DFT results

Ni3Ga3Ge4 in Im-3m was studied in r2SCAN, where its formation energy equals -0.13 eV/atom. Co3Mg16O19 in R-3, rhombohedral was studied in HSE06, where its largest atomic moment equals 2.62 μB, its magnetisation equals 0.00 T and its lead of parallel spins over the best other order equals -7 meV per magnetic atom. A (0001) slab of Au2C3V4 in P-6m2, hexagonal was studied in r2SCAN (remark: on the second side of (0001), next to Au), where its barrier to splitting adsorbed H2O in r2SCAN equals 2.02 eV, its barrier to splitting gaseous H2O in r2SCAN equals 1.79 eV, its energy of H2O's fragments side by side in r2SCAN equals 1.42 eV and its transition-state energy for splitting H2O in r2SCAN equals 1.79 eV. Within r²SCAN+rVV10, Bi2InNaRb2 in Ibam, orthorhombic is found to have a formation energy of -0.53 eV/atom. Hf2Ta2AlC3 in P63/mmc was studied in r2SCAN, where its volume equals 13.4 Å³/atom. molybdenum monosulfide in P63/m, hexagonal was studied in r²SCAN+D4, where its formation energy equals -0.60 eV/atom. Lu2O2(O2) in C2/m was studied in HSE06, where its calculated least direct gap equals 5.96 eV. AlFe5Zr3 in P63/mmc, hexagonal was studied in r2SCAN, where its density equals 7.05 g/cm³, its energy above competing phases equals 5 meV/atom, its cohesive energy equals 5.16 eV/atom and its states at Fermi level equals 0.71 per eV per atom.